Calculated properties

| Compound | Case | Method | Remark | Free surface segregation energy, bulk CuAl₂ substitutional site → CuAl₂ fracture surface (negative when surface-bound) [eV] |
|---|---|---|---|---|
| Cl replacing Al at the θ-CuAl₂(001)/WC-type TaN(0001) coincidence interface (Al-terminated CuAl₂, Ta-terminated TaN) | one solute per 1.08 nm² of interface, lattice-matched at 3:15 surface cells with a 15° twist, mismatch strain of 0.1% and -3.7% taken up by TaN | r2SCAN | not checked against measurements; an idealized interface, with no sites tried inside the TaN; the fracture surfaces are metastable; the host has moments that may be an artifact; the conductor would break within itself first | -4.17 |